Computed values

With r2SCANh, we obtain for Ag16Cd7PdGe8S32 in P1 (no spin) a calculated band gap of 1.00 eV.
Calculations on W4(N2H)(N3)23 in P1 with HSE06+D3 yield a calculated band gap of 1.77 eV.
Calculations on tetragonal CsIn$_{2}$SbSe$_{2}$ in P$\bar{4}$m2 with HSE yield a calculated band gap of 0.88 eV.
Calculations on rhombohedral CaSn(SO$_{4}$)$_{3}$ in R3c with r2SCANh yield a calculated band gap of 4.57 eV.